formula  symmetry  case  functional  remark  result
Sc₄Ru₂ZnGa  R3̄m  (112̄0)-oriented surface, thickness t = 6.9 Å  HSE06  -  calculated band gap 0.00 eV
In₂Ga₂P₃As  Cm  aluminum on the indium site (AlIn) (next to 4 P), 1 out of 8  r2SCAN  -  substitution energy -0.75 eV
TaMnNi3Rh3  Amm2  -  r2SCAN+rVV10  doubtful: it includes the strain energy of another functional's geometry  energy of mixing from TaMnRh6 and TaMnNi6 in the P4/mmm structure -9.891 meV/atom
Ti₃Co₂Ga₃  P6̄2m  (101̄0)-oriented surface, thickness t = 5.7 Å  r2SCAN  -  mean distance to the nearest neighbour 2.420 Å; distance between the film's outermost nuclei 4.436 Å; shortest distance between two atoms 2.351 Å